Computed values

[RPBE//rev-vdW-DF2] the reaction MoCp2Cl2* → Mo(cyclo[CCHCHCHCH])CpCl2* + H* on Mo(110) precovered with 24.0 B per nm², 1.75 nm² cell (remark: the barrier may be too high, as the path starts above the reactants' lowest state; the search may have missed a lower arrangement of the layer; further bonds break past the saddle): activation barrier from the adsorbed reactant = 1.37 eV, energy of the transition state relative to the gas-phase reactant = 0.71 eV
[RPBE//rev-vdW-DF2] Al(acac)(CH3)2(ads) → Al(CH3)2(ads) + acac(ads) on Ni2Al3(10-11) with Al termination, acac: acetylacetonate (remark: DFT didn't follow the whole path): activation barrier from the adsorbed reactant = 0.88 eV, energy of the transition state relative to the gas-phase reactant = 0.01 eV
[optB88-vdW//rev-vdW-DF2] reaction Rh(acac)(cod)* → Rh(CH3C(O)CHC(CH2)O)(cod)* + H* on Rh(111) precovered with 15.9 Zn per nm², 1.57 nm² cell, acac: acetylacetonate, cod: 1,5-cyclooctadiene (remark: the same calculation in rev-vdW-DF2 missed its lab check on clean surfaces' barriers): activation barrier from the adsorbed reactant = 1.38 eV, energy of the transition state relative to the gas-phase reactant = 0.30 eV
[r2SCAN+rVV10//rev-vdW-DF2] dissociation of adsorbed HfNI into adsorbed HfI and N on Hf/N-terminated HfN(100) (remark: the same calculation in rev-vdW-DF2 missed its lab check): activation barrier from the adsorbed reactant = 3.62 eV